With r2SCAN meta-GGA, we obtain for ordered SrZr0.5Ti0.5N2 in P4mm (same cell size and shape as Ba2ZrTiN4) (remark: doubtful: two programs disagree under PBEsol) a mean electronic relative permittivity of 6.622 and a long-wavelength refractive index (mean over directions) of 2.573.